Computed values

## Ag$_4$AlGa$_3$Te$_8$ [P1, #1]
DFT-HSE06 results
mixing energy relative to AgGaTe$_2$ and AgAlTe$_2$ in the P21/c structure: 0.508 meV per atom